First-principles data

hollandite-type RbRu4O8, under biaxial strain of +2.4% in the (001) plane by PBEsol => ε⊥ (normal to the (001) plane) -1.136 %
stannite Cu2ZnGeSe4 (space group I-42m), +1.5% biaxial strain in the (001) plane by PBEsol => ε⊥ (normal to the (001) plane) -1.908 %
HfNi2Si2 (space group I4/mmm), +1.6% biaxial strain in the (001) plane by PBE => ε⊥ (normal to the (001) plane) -1.639 %
In5PAs4 (space group I-4), -1% biaxial strain in the (001) plane by PBEsol => ε⊥ (normal to the (001) plane) 1.119 %